Relaxed structures from a DFT study of interstitial Ti at the perfect screw dislocation in Si (Fd-3m)

They can include metastable forms and reference structures, such as a clean host or a free molecule. Learned potentials proposed many of the starting structures, and made any amorphous part.

The defect in the dipole's cell (Si576Ti, charge +2, net moment 2 μB), relaxed in r2SCAN:
577
Lattice="20.3435 -18.8596 1.9249 19.8426 18.8596 -1.9245 0 0 15.3992" pbc="T T T"
Si 28.888 9.818 -0.957
Si 13.282 8.968 -0.685
Si 26.656 9.073 -0.736
Si 13.277 6.611 -0.623
Si 15.502 9.772 -0.552
Si 24.411 13.007 -0.574
Si 17.762 5.88 -0.46
Si 24.438 5.925 -0.533
Si 19.972 9.04 -0.492
Si 22.194 9.844 -0.535
Si 15.504 12.129 -0.522
Si 22.187 12.203 -0.483
Si 19.981 6.684 -0.449
Si 17.722 12.933 -0.444
Si 17.791 3.525 -0.318
Si 17.703 15.287 -0.312
Si 19.913 16.105 -0.291
Si 13.571 -0.45 0.05
Si 15.736 0.367 -0.026
Si 39.062 0.39 0.003
Si 19.849 18.456 -0.049
Si 5.597 0.44 0.08
Si 28.767 0.545 0.294
Si 24.635 -3.51 0.399
Si 13.502 -2.809 0.36
Si 5.487 2.785 0.358
Si 34.531 3.48 0.388
Si 26.854 -2.699 0.545
Si 32.311 2.663 0.508
Si 11.317 -3.699 0.644
Si 7.718 3.507 0.609
Si 11.305 -6.018 0.718
Si 7.709 5.881 0.705
Si 29.14 -6.681 0.844
Si 30.012 6.68 0.847
Si 30.021 9.038 0.921
Si 9.053 -6.683 1.043
Si 9.923 9.012 0.974
Si 9.924 6.648 1.052
Si 31.356 -5.921 1.19
Si 27.747 3.69 1.245
Si 27.763 6.009 1.169
Si 12.156 9.759 1.198
Si 25.546 9.847 1.238
Si 31.36 -3.552 1.298
Si 14.408 5.847 1.348
Si 25.545 12.212 1.3
Si 6.76 -2.664 1.378
Si 12.204 2.678 1.351
Si 16.631 6.647 1.441
Si 23.324 6.706 1.405
Si 16.624 9.004 1.391
Si 23.318 9.064 1.373
Si 18.845 9.806 1.433
Si 14.379 12.907 1.391
Si 4.542 -3.489 1.501
Si 33.583 -2.803 1.528
Si 25.565 2.796 1.53
Si 14.424 3.488 1.495
Si 21.104 5.904 1.483
Si 18.837 12.161 1.476
Si 21.055 12.967 1.466
Si 10.285 -0.548 1.603
Si 18.916 2.738 1.64
Si 21.129 3.548 1.618
Si 21.024 15.321 1.607
Si 33.498 -0.457 1.789
Si 25.494 0.439 1.844
Si 23.331 -0.382 1.921
Si 2.197 0.417 1.905
Si 12.405 0.355 1.884
Si 18.991 0.388 1.908
Si 35.715 0.367 1.905
Si 16.784 -0.429 1.957
Si 6.675 -0.34 2.028
Si 19.161 -16.119 2.178
Si 21.372 -15.304 2.201
Si 21.27 -3.54 2.209
Si 16.83 -2.781 2.187
Si 21.347 -12.95 2.332
Si 19.084 -6.699 2.339
Si 21.302 -5.894 2.35
Si 14.617 -3.585 2.29
Si 23.479 -2.724 2.256
Si 35.663 2.71 2.26
Si 4.362 3.574 2.284
Si 16.884 -12.215 2.372
Si 23.566 -12.149 2.408
Si 16.874 -9.857 2.423
Si 23.562 -9.791 2.441
Si 19.095 -9.055 2.381
Si 14.63 -5.94 2.42
Si 14.66 -13.017 2.462
Si 25.783 -6.633 2.515
Si 10.152 -2.772 2.511
Si 12.413 -9.085 2.622
Si 25.782 -8.987 2.579
Si 12.415 -6.737 2.63
Si 28.029 -3.503 2.585
Si 31.154 3.492 2.551
Si 28.02 -5.87 2.704
Si 8.813 2.867 2.655
Si 31.154 5.857 2.692
Si 28.791 0.57 2.807
Si 8.71 0.561 2.932
Si 28.891 9.834 2.9
Si 7.933 -5.866 3.035
Si 11.058 5.847 3.045
Si 32.507 -6.749 3.117
Si 28.91 2.874 3.081
Si 26.663 9.075 3.145
Si 7.944 -3.497 3.154
Si 30.237 -2.791 3.229
Si 11.061 3.481 3.184
Si 13.281 6.633 3.234
Si 26.661 6.716 3.156
Si 13.276 8.996 3.169
Si 24.439 5.933 3.329
Si 15.501 9.781 3.301
Si 22.192 9.836 3.312
Si 15.495 12.138 3.33
Si 24.408 12.997 3.264
Si 34.717 -3.598 3.438
Si 17.756 5.871 3.388
Si 19.976 6.677 3.397
Si 19.97 9.033 3.355
Si 22.187 12.194 3.363
Si 17.714 12.939 3.41
Si 3.392 -2.72 3.484
Si 15.565 2.7 3.476
Si 17.78 3.514 3.527
Si 24.457 3.579 3.457
Si 17.686 15.294 3.544
Si 36.925 -2.785 3.553
Si 22.247 2.769 3.566
Si 19.899 16.107 3.567
Si 26.765 -0.34 3.714
Si 3.24 -0.379 3.82
Si 36.883 -0.432 3.779
Si 15.607 0.358 3.831
Si 22.297 0.42 3.838
Si 32.512 0.377 3.821
Si 39.088 0.389 3.833
Si 19.833 18.457 3.828
Si 13.381 -0.457 3.931
Si 20.105 -0.4 3.863
Si 5.405 0.436 3.898
Si 22.496 -16.093 4.099
Si 18.037 -15.339 4.136
Si 17.948 -3.567 4.127
Si 20.159 -2.752 4.106
Si 30.407 -0.558 4.056
Si 24.622 -3.491 4.241
Si 13.489 -2.801 4.209
Si 5.472 2.794 4.209
Si 34.529 3.499 4.244
Si 18.009 -12.983 4.275
Si 24.686 -12.932 4.335
Si 20.229 -12.178 4.267
Si 20.218 -9.821 4.308
Si 15.753 -6.722 4.332
Si 22.431 -6.659 4.299
Si 17.971 -5.921 4.257
Si 13.541 -12.234 4.433
Si 15.757 -9.079 4.364
Si 22.441 -9.018 4.351
Si 24.654 -5.852 4.394
Si 26.837 -2.664 4.353
Si 32.308 2.695 4.38
Si 26.909 -12.153 4.507
Si 13.539 -9.881 4.5
Si 26.906 -9.798 4.52
Si 11.257 -3.523 4.458
Si 7.657 3.683 4.495
Si 11.264 -5.897 4.554
Si 7.667 6.001 4.569
Si 29.14 -6.691 4.692
Si 30.02 6.66 4.683
Si 29.136 -9.05 4.767
Si 9.925 9.019 4.822
Si 30.02 9.023 4.763
Si 9.049 -6.663 4.902
Si 9.92 6.661 4.897
Si 31.387 -6.019 5.027
Si 27.808 5.89 5.035
Si 31.407 -3.696 5.113
Si 27.815 3.513 5.128
Si 12.152 9.767 5.073
Si 25.531 9.871 5.088
Si 6.771 -2.696 5.198
Si 12.214 2.649 5.228
Si 14.409 5.832 5.195
Si 16.626 9.001 5.239
Si 23.312 9.067 5.224
Si 25.531 12.225 5.155
Si 4.55 -3.505 5.338
Si 14.433 3.469 5.348
Si 21.096 5.908 5.333
Si 16.63 6.642 5.291
Si 23.314 6.71 5.257
Si 18.849 9.804 5.281
Si 18.843 12.161 5.321
Si 14.376 12.911 5.255
Si 21.063 12.97 5.312
Si 33.594 -2.822 5.364
Si 25.586 2.789 5.385
Si 21.039 15.327 5.45
Si 8.69 0.531 5.452
Si 18.907 2.739 5.486
Si 21.118 3.554 5.464
Si 33.685 -0.467 5.631
Si 6.571 -0.373 5.732
Si 18.97 0.387 5.733
Si 25.704 0.446 5.669
Si 16.779 -0.432 5.76
Si 23.473 -0.372 5.769
Si 2.198 0.415 5.806
Si 35.839 0.372 5.761
Si 12.301 0.324 5.878
Si 19.17 -16.122 6.022
Si 21.381 -15.312 6.046
Si 16.823 -2.782 6.027
Si 14.612 -3.591 6.135
Si 21.282 -3.529 6.064
Si 23.498 -2.715 6.114
Si 35.683 2.713 6.099
Si 4.358 3.573 6.14
Si 21.354 -12.956 6.18
Si 16.887 -12.205 6.224
Si 19.099 -9.047 6.233
Si 19.089 -6.691 6.192
Si 21.309 -5.885 6.201
Si 14.665 -13.004 6.321
Si 23.573 -12.154 6.257
Si 16.877 -9.849 6.275
Si 23.562 -9.798 6.289
Si 14.63 -5.945 6.26
Si 12.407 -9.084 6.443
Si 25.79 -9.017 6.422
Si 12.407 -6.727 6.431
Si 25.778 -6.654 6.357
Si 27.976 -3.498 6.397
Si 8.821 2.753 6.362
Si 31.139 3.5 6.423
Si 28.004 -5.869 6.54
Si 10.162 -2.882 6.504
Si 30.397 -0.555 6.604
Si 31.141 5.871 6.551
Si 28.889 9.819 6.742
Si 10.266 -0.577 6.782
Si 7.916 -5.86 6.894
Si 30.212 -2.875 6.948
Si 11.041 5.843 6.887
Si 32.502 -6.735 7
Si 7.914 -3.495 7.033
Si 11.029 3.476 7.006
Si 26.653 6.724 6.959
Si 13.284 8.963 7.013
Si 26.657 9.074 6.967
Si 28.942 2.771 7.074
Si 13.278 6.607 7.076
Si 15.502 9.773 7.148
Si 24.411 13.008 7.125
Si 17.762 5.878 7.24
Si 24.438 5.928 7.169
Si 19.973 9.04 7.208
Si 22.194 9.845 7.165
Si 15.504 12.132 7.179
Si 22.188 12.203 7.216
Si 34.691 -3.592 7.294
Si 3.414 -2.721 7.324
Si 15.581 2.707 7.335
Si 24.45 3.573 7.3
Si 19.98 6.684 7.251
Si 17.723 12.932 7.256
Si 36.908 -2.786 7.419
Si 22.238 2.768 7.405
Si 17.791 3.524 7.381
Si 17.7 15.286 7.387
Si 19.912 16.104 7.408
Si 32.467 0.415 7.486
Si 22.291 0.417 7.639
Si 13.57 -0.451 7.749
Si 3.373 -0.378 7.678
Si 20.083 -0.401 7.687
Si 26.694 -0.383 7.721
Si 36.879 -0.437 7.671
Si 15.734 0.366 7.673
Si 39.068 0.39 7.708
Si 19.854 18.456 7.653
Si 5.597 0.441 7.779
Si 22.489 -16.092 7.961
Si 18.05 -15.332 7.98
Si 17.939 -3.562 7.974
Si 20.151 -2.751 7.952
Si 28.824 0.54 7.963
Si 18.015 -12.979 8.122
Si 20.234 -12.177 8.112
Si 22.43 -6.665 8.149
Si 17.964 -5.917 8.106
Si 24.625 -3.51 8.097
Si 13.502 -2.809 8.059
Si 5.486 2.785 8.057
Si 34.551 3.497 8.084
Si 24.687 -12.932 8.195
Si 20.22 -9.822 8.156
Si 15.753 -9.075 8.215
Si 22.441 -9.021 8.198
Si 15.744 -6.719 8.183
Si 24.652 -5.868 8.242
Si 26.846 -2.709 8.24
Si 32.328 2.706 8.214
Si 13.531 -12.218 8.285
Si 13.525 -9.855 8.347
Si 11.317 -3.7 8.343
Si 7.718 3.507 8.308
Si 26.903 -12.134 8.405
Si 26.901 -9.783 8.397
Si 11.305 -6.018 8.418
Si 7.709 5.881 8.404
Si 29.122 -6.683 8.536
Si 30.013 6.679 8.542
Si 29.139 -9.047 8.618
Si 30.021 9.038 8.619
Si 9.053 -6.682 8.742
Si 9.922 9.012 8.673
Si 9.924 6.648 8.751
Si 31.347 -5.953 8.893
Si 27.754 3.677 8.943
Si 27.767 6.001 8.87
Si 12.158 9.752 8.894
Si 25.545 9.849 8.939
Si 31.327 -3.577 8.993
Si 14.409 5.845 9.048
Si 25.544 12.214 9.001
Si 6.762 -2.664 9.077
Si 12.204 2.678 9.05
Si 16.63 6.647 9.14
Si 23.322 6.708 9.105
Si 16.625 9.004 9.09
Si 23.318 9.065 9.073
Si 18.846 9.806 9.132
Si 14.377 12.923 9.086
Si 4.544 -3.488 9.2
Si 33.564 -2.789 9.227
Si 25.568 2.794 9.23
Si 14.424 3.487 9.194
Si 21.103 5.905 9.183
Si 18.839 12.161 9.175
Si 21.056 12.967 9.164
Ti 30.959 -0.939 9.307
Si 10.285 -0.548 9.302
Si 18.915 2.738 9.339
Si 21.126 3.549 9.317
Si 21.028 15.321 9.304
Si 33.54 -0.418 9.469
Si 25.511 0.436 9.544
Si 23.342 -0.382 9.619
Si 2.201 0.417 9.605
Si 12.404 0.355 9.584
Si 18.988 0.388 9.606
Si 35.758 0.39 9.615
Si 16.781 -0.429 9.656
Si 6.676 -0.339 9.727
Si 19.159 -16.118 9.878
Si 21.371 -15.305 9.901
Si 21.271 -3.54 9.911
Si 16.829 -2.781 9.887
Si 21.345 -12.951 10.032
Si 19.085 -6.697 10.038
Si 21.303 -5.893 10.05
Si 14.617 -3.586 9.99
Si 23.482 -2.724 9.959
Si 35.66 2.729 9.969
Si 4.363 3.573 9.984
Si 16.89 -12.209 10.071
Si 23.564 -12.152 10.108
Si 16.876 -9.853 10.123
Si 23.557 -9.796 10.141
Si 19.098 -9.053 10.081
Si 14.63 -5.94 10.12
Si 14.665 -13.003 10.163
Si 25.769 -6.645 10.215
Si 10.153 -2.772 10.211
Si 12.414 -9.085 10.321
Si 25.777 -8.997 10.279
Si 12.415 -6.737 10.329
Si 27.992 -3.542 10.275
Si 31.157 3.504 10.254
Si 28.006 -5.901 10.409
Si 8.813 2.868 10.355
Si 31.151 5.868 10.394
Si 28.802 0.533 10.551
Si 8.71 0.562 10.631
Si 28.891 9.833 10.599
Si 7.933 -5.865 10.734
Si 11.058 5.848 10.745
Si 32.513 -6.755 10.821
Si 28.924 2.854 10.776
Si 26.663 9.074 10.842
Si 7.945 -3.497 10.853
Si 11.061 3.482 10.884
Si 13.282 6.633 10.932
Si 26.661 6.715 10.854
Si 13.277 8.995 10.869
Si 30.172 -2.847 10.991
Si 24.438 5.932 11.027
Si 15.501 9.786 10.996
Si 22.191 9.838 11.012
Si 15.496 12.145 11.027
Si 24.408 12.998 10.964
Si 17.756 5.871 11.087
Si 19.975 6.678 11.097
Si 19.97 9.034 11.055
Si 22.187 12.195 11.063
Si 17.717 12.941 11.107
Si 34.706 -3.575 11.15
Si 36.926 -2.783 11.249
Si 3.394 -2.719 11.181
Si 15.563 2.7 11.176
Si 17.779 3.515 11.226
Si 24.454 3.578 11.154
Si 17.692 15.296 11.241
Si 22.244 2.768 11.262
Si 19.905 16.109 11.262
Si 26.76 -0.373 11.421
Si 3.243 -0.379 11.52
Si 36.892 -0.433 11.497
Si 15.605 0.358 11.531
Si 22.293 0.419 11.531
Si 32.463 0.39 11.534
Si 39.096 0.392 11.533
Si 19.837 18.458 11.53
Si 13.38 -0.457 11.631
Si 20.102 -0.401 11.558
Si 5.407 0.436 11.598
Si 22.496 -16.094 11.8
Si 18.041 -15.337 11.839
Si 17.947 -3.567 11.827
Si 20.158 -2.752 11.806
Si 24.621 -3.499 11.945
Si 13.488 -2.801 11.908
Si 30.355 -0.569 11.937
Si 5.473 2.794 11.909
Si 18.008 -12.981 11.977
Si 24.686 -12.933 12.035
Si 20.229 -12.178 11.967
Si 20.217 -9.821 12.009
Si 15.753 -6.722 12.032
Si 22.428 -6.662 12
Si 17.971 -5.922 11.957
Si 34.516 3.492 11.957
Si 13.541 -12.233 12.135
Si 15.757 -9.079 12.064
Si 22.44 -9.021 12.051
Si 24.651 -5.86 12.098
Si 26.847 -2.69 12.073
Si 32.28 2.707 12.097
Si 26.909 -12.155 12.207
Si 13.538 -9.88 12.201
Si 26.905 -9.8 12.221
Si 11.256 -3.523 12.158
Si 7.658 3.683 12.195
Si 11.264 -5.898 12.254
Si 7.668 6.002 12.27
Si 29.139 -6.697 12.4
Si 30.016 6.66 12.388
Si 29.136 -9.055 12.47
Si 9.927 9.02 12.526
Si 30.018 9.023 12.463
Si 9.049 -6.664 12.601
Si 9.921 6.662 12.597
Si 31.391 -6.031 12.723
Si 27.805 5.881 12.727
Si 31.429 -3.71 12.833
Si 27.811 3.502 12.824
Si 12.155 9.772 12.769
Si 25.53 9.871 12.786
Si 6.771 -2.696 12.897
Si 12.214 2.649 12.928
Si 14.408 5.834 12.896
Si 16.625 9.004 12.936
Si 23.312 9.067 12.923
Si 25.53 12.226 12.853
Si 4.55 -3.504 13.037
Si 14.433 3.471 13.048
Si 21.096 5.908 13.031
Si 16.63 6.644 12.989
Si 23.313 6.71 12.956
Si 18.848 9.806 12.98
Si 18.843 12.163 13.021
Si 14.38 12.913 12.951
Si 21.062 12.971 13.011
Si 33.604 -2.807 13.084
Si 25.579 2.781 13.077
Si 21.038 15.327 13.149
Si 8.691 0.531 13.152
Si 18.906 2.739 13.185
Si 21.117 3.554 13.163
Si 33.657 -0.453 13.354
Si 6.572 -0.373 13.432
Si 18.969 0.388 13.431
Si 25.684 0.437 13.365
Si 16.779 -0.432 13.458
Si 23.458 -0.378 13.46
Si 2.2 0.415 13.505
Si 35.824 0.37 13.46
Si 12.302 0.325 13.578
Si 19.171 -16.12 13.726
Si 21.382 -15.312 13.747
Si 16.822 -2.782 13.727
Si 14.612 -3.591 13.834
Si 21.282 -3.532 13.764
Si 23.499 -2.718 13.818
Si 35.679 2.709 13.806
Si 4.359 3.573 13.84
Si 21.354 -12.957 13.881
Si 16.882 -12.21 13.926
Si 19.097 -9.05 13.934
Si 19.087 -6.694 13.892
Si 21.307 -5.888 13.903
Si 14.657 -13.009 14.025
Si 23.573 -12.156 13.958
Si 16.874 -9.852 13.976
Si 23.561 -9.801 13.99
Si 14.629 -5.945 13.96
Si 12.406 -9.084 14.144
Si 25.788 -9.022 14.123
Si 12.406 -6.727 14.131
Si 25.777 -6.661 14.061
Si 27.997 -3.518 14.117
Si 8.822 2.754 14.062
Si 31.115 3.5 14.142
Si 10.162 -2.881 14.204
Si 28.002 -5.883 14.253
Si 31.134 5.868 14.256
Si 10.267 -0.576 14.481
Si 30.377 -0.606 14.456
Si 7.916 -5.861 14.593
Si 11.041 5.844 14.588
Si 32.504 -6.733 14.709
Si 7.914 -3.496 14.733
Si 30.243 -2.915 14.661
Si 11.03 3.476 14.706
Si 26.652 6.722 14.654
Si 28.914 2.762 14.775
Si 34.715 -3.593 15.008
Si 3.413 -2.721 15.023
Si 15.581 2.709 15.035
Si 24.45 3.57 14.997
Si 36.923 -2.782 15.113
Si 22.237 2.767 15.102
Si 32.42 0.343 15.247
Si 22.286 0.415 15.337
Si 3.373 -0.378 15.379
Si 20.079 -0.402 15.385
Si 26.657 -0.378 15.41
Si 36.872 -0.433 15.373
Si 22.491 -16.091 15.661
Si 18.046 -15.334 15.682
Si 17.938 -3.563 15.673
Si 20.149 -2.752 15.651
Si 18.014 -12.981 15.823
Si 20.232 -12.178 15.812
Si 22.431 -6.665 15.85
Si 17.962 -5.919 15.806
Si 24.688 -12.931 15.895
Si 20.22 -9.823 15.856
Si 15.751 -9.077 15.915
Si 22.441 -9.021 15.899
Si 15.743 -6.721 15.883
Si 24.653 -5.867 15.944
Si 13.525 -12.222 15.989
Si 13.523 -9.858 16.048
Si 26.904 -12.133 16.106
Si 26.904 -9.783 16.098
Si 29.14 -9.044 16.321
